Calculated properties

H-covered Si(001)-2×1, band of the bend of GeH bonded to Ge and two Si (4 modes per cell) at the reacting site after the step H* + H* → H2(g) (with one atom from each of two neighbouring top atoms that aren't dimerised (GeH-H and GeH-H); each site atom also has an outer H), 2.4 nm² cell / PBEsol (remark: not checked against measurements; the product may have lower forms) / infrared intensity I⊥ (per cell, field perpendicular to the surface plane): 0.1 km/mol
SiO2(101) (α-cristobalite, 4.9 single silanols/nm²), band of the antisymmetric Ga-C stretch of CH3 bonded to Ga (one mode per cell) at the reacting site after the step O-H* + GaMe3 → O-GaMe2* + CH4, 1.6 nm² cell / rev-vdW-DF2 (remark: not checked against measurements; the product may have lower forms) / infrared intensity I⊥ (per cell, field perpendicular to the surface plane): 6.6 km/mol